First-principles data

Formula; System; Method; Remark; ¹⁷O quadrupole coupling C_Q (eQV_zz/h) [MHz]
amorphous InGaZnO4 cooled from the melt at 270 K/ps; "O atom (bonded to 3 In and 1 Zn; 2.61 Å from the defect) at an O vacancy holding one H (charge +1; as H on metal; the missing O was bonded to 2 In and 1 Ga; nearest metals Ga at 1.9 Å, In at 2.3 Å, In at 2.6 Å, Zn at 2.8 Å and In at 3.1 Å)"; HSE06 on r2SCAN geometries; "such values missed their lab check; a learned potential made the glass; the sign means little, as η is near 1"; 2.70
amorphous 2:1:2 indium-gallium-zinc oxide; "O atom (bonded to 2 In and 1 Zn; to 2 In and 2 Zn without the defect; 1.46 Å from the defect) at interstitial H (charge -1; as a hydroxyl; nearest metals Zn at 2.3 Å, Zn at 2.4 Å, In at 2.5 Å, In at 2.7 Å and In at 3.3 Å)"; HSE06 on r2SCAN geometries; "such values missed their lab check; a learned potential made the glass; metals trap two of the electrons, and in HSE06 such forms are almost never as stable as charge +1; includes a lasting rearrangement of the glass"; 3.43